First-principles data

| crystal | system | theory | remark | l = 0 component of the spin population in the atom's PAW augmentation sphere [electrons] | p-electron spin moment of the atom within its PAW sphere [electrons] | d-projected spin population within the atomic PAW sphere [electrons] |
|---|---|---|---|---|---|---|
| amorphous InGaZnO4 of low density (5.24 g/cm³) | Ga atom (neighbours O at 1.84, 1.85, 1.89 and 2.03 Å; nearest metal In at 3.02 Å; 1.76 Å from the defect) at an O vacancy (charge +1; the missing O was bonded to 2 Ga and 1 Zn; nearest metals Ga at 1.8 Å, Ga at 1.8 Å, Zn at 2.2 Å, Ga at 3.2 Å and In at 3.4 Å) | HSE06 on r2SCAN geometries | a learned potential made the glass; this form is never the stable one in HSE06 | 0.028 | 0.039 | 0.012 |